{"formula": "diamond cubic silicon", "sg": "No. 227", "case": "substitutional In paired with substitutional Sn (In_Si–Sn_Si), charge 0, spin 1/2, about C3v symmetry, nucleus: Si with 4 Si at 2.35 to 2.36 Å, 5.86 Å from the atom with the most spin, mean of 3 alike", "xc": "DD-PBE0 on HSE06 geometries", "remark": "the isotropic part lacks core polarization", "²⁹Si isotropic hyperfine coupling constant [MHz]": -5.91, "²⁹Si dipolar hyperfine coupling T (A∥ = a_iso + 2T) [MHz]": -2.05}
{"formula": "4H-SiC", "sg": "P63mc", "case": "interstitial Ti, 4H polytype, charge +3, spin 1/2, about Cs symmetry, nucleus: Si with 4 C at 1.77 to 2.13 Å and 1 Ti at 2.23 Å, 2.23 Å from the atom with the most spin", "xc": "HSE06 hybrid DFT", "remark": "the isotropic part lacks core polarization", "²⁹Si isotropic hyperfine coupling constant [MHz]": 6.39, "²⁹Si dipolar hyperfine coupling T (A∥ = a_iso + 2T) [MHz]": -4.17}